- trigonal CaZn2As2(10-12) surface in P-3m1: r2SCAN meta-GGA γ_surf 0.67 J/m^2
- tetragonal SmAuSb2(113) surface in P4/nmm: r2SCAN meta-GGA γ_surf 0.75 J/m^2
- orthorhombic MgFeCo(110) surface in Imma: r2SCAN meta-GGA γ_surf 1.84 J/m^2
- monoclinic Cs2N2F(20-1) surface in C2/m: r2SCAN meta-GGA (remark: may be polar) γ_surf 0.21 J/m^2
- monoclinic Ca6AlCr3Si6O24(001) surface in C2/c: r²SCAN+U (remark: may be polar) γ_surf 1.95 J/m^2
- rhombohedral RbMg4P3(0001) surface in R-3m: r²SCAN+rVV10 (remark: may be polar) γ_surf 0.82 J/m^2
- monoclinic BaCaFeN2(001) surface in C2/m: r2SCAN meta-GGA γ_surf 0.45 J/m^2
- monoclinic InSbTe4(310) surface in C2/m: r²SCAN+rVV10 γ_surf 0.26 J/m^2
- tetragonal Tl2ZnSnS4(110) surface in I-42m: r²SCAN+rVV10 (remark: may be polar) γ_surf 0.75 J/m^2
- tetragonal ordered Mg0.5Hg0.5Sn0.5Si0.5P2(114) surface in I-4: r2SCAN meta-GGA γ_surf 0.84 J/m^2
- CdBeGe2N4 in I-4, (103) surface: r2SCAN meta-GGA (remark: may be polar) γ_surf 1.90 J/m^2
- trigonal CaMg5Bi4(0001) surface in P-3m1: r²SCAN+rVV10 γ_surf 0.43 J/m^2
- triclinic LiMoS2(101) surface in P-1: r2SCAN meta-GGA γ_surf 0.53 J/m^2
- Hf5O2 in C2/c, (510) surface: r2SCAN meta-GGA γ_surf 1.91 J/m^2
- triclinic ordered Hf0.25Ti0.75O2(01-1) surface in P-1: r2SCAN meta-GGA γ_surf 1.03 J/m^2
- chalcopyrite silver aluminium diselenide(101) surface in I-42d: r2SCAN meta-GGA γ_surf 0.41 J/m^2
- monoclinic GaAlTe3(021) surface in Cc: r2SCAN meta-GGA γ_surf 0.37 J/m^2
- Ho2SnI2 in R-3m, (0001) surface: r²SCAN+rVV10 γ_surf 0.11 J/m^2
- Fe5Ge2 in C2/m, (110) surface: r2SCAN meta-GGA γ_surf 1.43 J/m^2
- cubic Sc4OsPt3(321) surface in Im-3m: r2SCAN meta-GGA γ_surf 1.72 J/m^2
- triclinic PtTeBr2(001) surface in P-1: r²SCAN+rVV10 γ_surf 0.17 J/m^2
- orthorhombic Ca3Zr2O7(001) surface in Cmcm: r2SCAN meta-GGA γ_surf 1.16 J/m^2
- orthorhombic ordered Hg0.25Zn0.75O(210) surface in Pmn2_1: r2SCAN meta-GGA γ_surf 0.86 J/m^2
- Nb2VCo3 in P63/mmc, (10-10) surface: r2SCAN meta-GGA γ_surf 2.89 J/m^2